CuRhSe₄ [P2/m] / DFT (r2SCAN) / a-axis lattice constant 4.965 Å / b-axis lattice constant 3.636 Å / c-axis length 6.875 Å / mass per unit volume 6.459 g/cm^3 / average nearest-neighbor distance 2.415 Å / lattice parameter β (conventional cell) 92.27 °